Calculated properties

AlGa₂InP₂As₂ (space group Fmm2)
functional: SevenNet-0 (machine-learned potential)
volume: 23.4 Å³/atom

ZnPd₇As₂Te₂ (space group C2/m), platinum replacing palladium (6-fold site), sublattice concentration 1/28
functional: SG4
density of states within about 0.4 eV of the Fermi level: 0.447 states/eV per atom

tellurium dioxide (TeO₂) (space group Pmc2₁)
functional: GW (G0W0 from r2SCAN)
onset of strong absorption (10 per μm): 5.016 eV
reflectance at 589 nm: 13.44 %
refractive index at 589 nm: 2.157
extinction coefficient at 589 nm: 0.000
refractive index at 193 nm: 2.646
extinction coefficient at 193 nm: 1.350
experiment: TeO2 (P41212): refractive index 2.35

KHS (space group Pmc21), P substituting for S (site 2 of 2), 1 in 8
functional: evGW0@r2SCAN
calculated gap between filled and empty levels: 4.051 eV

SnCdS₂ (space group P4/mmm), neutral hydrogen interstitial, supercell of 32 atoms
functional: rVV10
density of states within about 0.4 eV of the Fermi level: 0.146 states/eV per atom

InAl3As3Sb (space group R3m), (11-20) surface, 6.3 Å film
functional: SCAN+rVV10
electron affinity: 4.87 eV

Ti₃Ta₅C₈ (space group R3m), niobium replacing tantalum (site 3 of 5), doped with 20% niobium
functional: r2SCAN+SOC
density of states within about 0.4 eV of the Fermi level: 0.283 states/eV per atom

In₂PdIrMg₄ (space group P6̄m2), (112̄0) surface plane, slab thickness = 6.9 Å
functional: LDA
remark: doubtful: it includes the strain energy of another functional's geometry
surface energy: 1.27 J/m2

CuWTa₂ (space group P4/mmm), (110) surface plane, slab thickness = 4.6 Å
functional: r2SCAN
density of states within about 0.2 eV of the Fermi level: 0.868 states/eV per atom

Al₅InBa₅ (space group P6̄m2)
functional: LDA
density of states within about 0.4 eV of the Fermi level: 0.657 states/eV per atom

MnCr₅Ta₆ (space group Immm), (001) surface plane, slab thickness = 6.5 Å
functional: r2SCAN+rVV10
surface energy: 3.10 J/m2

MgCd3Te4 (space group P-43m)
functional: LDA
volume: 32.5 Å³/atom

Mg2CdHg4Te7 (space group Cm), neutral Te vacancy (site 7 of 7), 42-atom cell
functional: r2SCAN
mean outward shift of the defect site's first shell of neighbours: -0.367 Å
largest shift of a host atom: 1.085 Å

Ag₃Pt (space group P6̄m2), magnesium replacing silver (next to 12 Ag), doped with 16.7% magnesium
functional: PBEsol
density of states within about 0.4 eV of the Fermi level: 0.361 states/eV per atom

Ni₂SrSi₂ (space group I4/mmm)
functional: MACE-MPA-0 (machine-learned potential)
elastic constant C44: 56.64 GPa
Poisson's ratio (Hill average): 0.209
longitudinal speed of sound in a polycrystal: 4.973 km/s
transverse speed of sound in a polycrystal: 3.016 km/s
elastic Debye temperature: 386.4 K

Ba3Tb2O5Cl2 (space group I4/mmm)
functional: r2SCAN0
remark: doubtful
calculated widest gap near the Fermi level: 4.326 eV

PbMgS₂ (space group C2/m)
functional: mBEEF
remark: doubtful: it includes the strain energy of another functional's geometry
energy of formation: -1.00 eV/atom

Pb₅SSe₂Te₂ (space group C2/m), (010) surface plane, slab thickness = 8.8 Å
functional: optPBE-vdW
electron affinity: 3.81 eV

TaNi (space group P63/mmc), Pd substituting for Ni, 1 in 18
functional: HSE06
density of states within about 0.4 eV of the Fermi level: 0.733 states/eV per atom

Hf2Ti2Mn3Ir (space group Pmmm)
functional: LDA
remark: doubtful: it includes the strain energy of another functional's geometry
energy of formation: -0.42 eV/atom

AlNiPdHf (space group P3̄m1), neutral palladium-on-hafnium antisite defect, supercell size: 32 atoms, reference: pure elements
functional: PBEsol
defect formation energy: 1.80 eV

InPtMg, (100) thin film, thickness ~14 Å, Sn replacing the outermost In atoms
functional: r2SCAN
density of states within about 0.2 eV of the Fermi level: 0.371 states/eV per atom

AlYMg (space group P6₃/mmc), (101̄0) surface plane, slab thickness = 8.7 Å
functional: HSEsol
work function: 3.64 eV

ZrNa₂TeO₆ (space group R3̄)
functional: PBEsol
energy of formation: -2.14 eV/atom

Cd₂ZnMgO₄ (space group Pmmm)
functional: AM05
density of states within about 0.4 eV of the Fermi level: 0.106 states/eV per atom
highest zone-centre vibration of the computed cell: 515.6 cm⁻¹

NbVB2 (space group Pm)
functional: AM05
remark: doubtful: it includes the strain energy of another functional's geometry
energy of mixing from NbB and VB in the Cmcm structure: 48.83 meV/atom

ZnPd₂Mg₆ (space group P3̄m1), cadmium replacing magnesium (next to 3 Mg, 3 Pd and 1 Zn), sublattice concentration 1/24
functional: r2SCAN
lattice constant a: 4.625 Å
lattice constant c: 8.625 Å
mean distance from the doped site to its 7 nearest neighbours: 2.821 Å
change in volume per atom: 0.031 %

Nb₄Ta₄AsP₇ (space group Cm)
functional: WC
density of states within about 0.4 eV of the Fermi level: 0.223 states/eV per atom

Mo₂V₂S₄Te₃Se (space group Pm)
functional: vdW-DF-cx
net moment: 0.12 μB/atom

Al₃Ga₃PSb₅ (space group Pmm2), neutral aluminum-on-gallium antisite defect (site 2 of 3), supercell of 24 atoms
functional: WC
calculated widest gap near the Fermi level: 0.431 eV
calculated gap between filled and empty levels: 0.431 eV

AlTi₄N₃ MAX phase, antimony replacing aluminum, doped with 25% antimony
functional: PBEsol+DMFT
largest lasting moment of a d shell in the paramagnet: 0.226 μB
largest instantaneous moment of a d shell: 1.587 μB

Cu₂Sb₃ (space group R3̄c), (101̄1) surface plane, slab thickness = 11.2 Å
functional: r2SCAN
density of states within about 0.2 eV of the Fermi level: 0.386 states/eV per atom